Q: What does spin-polarized r²SCAN+rVV10 on geometries relaxed without spin give for a zero-bias junction of FE HfO<sub>2</sub>(001) (Pca2_1) with Ti-terminated TiN(111) on both sides (8 cation planes thick, rock-salt TiN strained to fit the film, abrupt single-domain model, polarization counted from cubic fluorite, with 1/2 O removed and 1/2 F added for each outermost cation at its top interface, at the bottom electrode) (remark: the same calculation in r2SCAN+rVV10 missed its lab check; includes any change in the interface's bonding)?
A: The change in the electron barrier on polarization switching (pointing away from the electrode minus toward it) is -0.21 eV.

Task: estimate the r²SCAN+rVV10//rev-vdW-DF2 result for the reaction Co(tmeda)Cl2* → CoCl2* + tmeda* on Si-terminated CoSi2(111) precovered with 8.1 H per nm² (1.49 nm² cell, tmeda: tetramethylethylenediamine) (remark: the same calculation in rev-vdW-DF2 missed its lab check on clean surfaces' barriers; the layer has a lower arrangement that the search missed).
Answer: energy of the transition state relative to the gas-phase reactant -1.32 eV

Q: What does HSE06 give for a defect pair of a Ga atom occupying an Al lattice site and a vacancy on the Al sublattice in alpha-Al<sub>2</sub>O<sub>3</sub> (charge -1, spin 1, about C1 symmetry, nucleus: O with 3 Al at 1.87 to 1.99 Å, with the most spin)?
A: The net p spin on the atom (in its PAW sphere) is 0.655 electrons.

Q: What does HSE06 ΔSCF on r²SCAN+rVV10 geometries give for a C atom (bonded to 3 H and C) of intact adsorbed acetic acid on fluorinated ZnO(10-10) (wurtzite) with F at 11.9 per nm² (adsorbate coverage of 0.75 per nm²) (remark: not checked against measurements; the surface is metastable, as it has a lower form)?
A: The core-level C 1s binding-energy shift (relative to C bonded to 3 H and C in gaseous AcOH) is 0.02 eV.

Q: What does r²SCAN+rVV10 give for the band of the rock of CH3 bonded to Ga (mixed with the rock of CH3 bonded to Al; 2 modes per cell) at the reacting site before the step AlMe2* → AlMe* + Me* (earlier: AlMe3 monomer dissociates at its bond to Me) on bare amorphous InGaZnO<sub>4</sub> (1.2 nm² surface cell) (remark: one small patch, and a learned potential made the glass)?
A: The share of the named motion in the band is 73 %.

Task: estimate the r²SCAN ΔSCF on HSE06 geometries result for an O atom (bonded to 3 Hf at 2.04 to 2.16 Å; 5.1 Å from the defect's centre; 5.8 Å into the amorphous HfO2 from the other interface) at an O vacancy (charge -2; spin moment 2 μB; 5.1 Å into the amorphous HfO2 from the interface) in a stack of amorphous HfO2 on amorphous Al2O3 (remark: atoms' shifts narrowly missed their lab check; one small model of the interface; the mean of any spin-split line; includes a wider rearrangement of the stack).
Answer: core-level O 1s binding-energy shift (relative to the mean line inside the amorphous HfO2 without the defect) -0.71 eV

Q: What does HSE06 on r²SCAN geometries give for an O atom (bonded to 1 In, 1 Ga and 2 Zn; 3.27 Å from the defect) at an O vacancy (charge +2; the missing O was bonded to 1 In, 1 Ga and 1 Zn; nearest metals In at 2.3 Å, Zn at 2.7 Å, Zn at 2.7 Å, Ga at 3.2 Å and Ga at 3.4 Å) in amorphous indium gallium zinc oxide with an atomic ratio of In:Ga:Zn = 4:2:3 (remark: such values missed their lab check; a learned potential made the glass; includes a lasting rearrangement of the glass)?
A: The quadrupole coupling C_Q of ¹⁷O is 1.41 MHz.

Task: estimate the rev-vdW-DF2//r²SCAN+rVV10 result for the etch step (*N)2(*NH)SnF + HCl(g) → (*N)2SnClF···*NH2 (HCl adding across the Sn-N back bond (to *NH); Sn in place of the reacting Si atom) on β-Si<sub>3</sub>N<sub>4</sub>(0001) surface with 6.0 NH<sub>2</sub> groups and 6.0 NH groups per nm² (cell area 1.50 nm²) (remark: not checked against measurements).
Answer: reaction energy (from the separated reactants to the product) -1.22 eV

Task: estimate the rev-vdW-DF2 result for an isolated Zn atom on Ru(0001) precovered with 1 ML of fcc-site H (remark: the same calculation in r2SCAN+rVV10 missed its lab check on barriers).
Answer: hopping diffusion barrier in the easiest direction 0.098 eV

Task: estimate the detailed balance with unit sticking on rev-vdW-DF2 result for HCHO on the (100) surface of rhodium (remark: this method missed its lab check on binding energies).
Answer: log10 of the desorption rate constant in s⁻¹ (200 °C) 1.5, log10 of the desorption rate constant in s⁻¹ (300 °C) 4.2 and log10 of the desorption rate constant in s⁻¹ (400 °C) 6.1

Q: What does DD-PBE0 on HSE06 geometries give for a defect pair of a Ga atom occupying a Si lattice site and a Ge atom occupying a Si lattice site in α-quartz SiO<sub>2</sub> (charge 0, spin 1/2, about C1 symmetry, nucleus: O with 1 Si at 1.60 Å and 1 Ga at 1.78 Å, 2.75 Å from the atom with the most spin) (remark: HSE06, which gave the structure, may spread the hole too far)?
A: The isotropic ¹⁷O hyperfine coupling a is -9.29 MHz, the axial ¹⁷O hyperfine coupling b (A∥ = a + 2b) is -4.55 MHz, the quadrupole coupling eQVzz/h of ¹⁷O is -5.02 MHz and the net spin on the atom (in its Voronoi cell) is 0.022 electrons.

Task: estimate the r²SCAN+rVV10 result for NF<sub>3</sub> on rutile SnO<sub>2</sub>(110) with a fluorinated surface of 4.7 terminal and 4.7 bridging F per nm² (associative (non-dissociative) adsorption at 0.78 nm⁻²) (remark: not checked against measurements; depends on the slab's thickness).
Answer: adsorption energy (negative if bound) -0.26 eV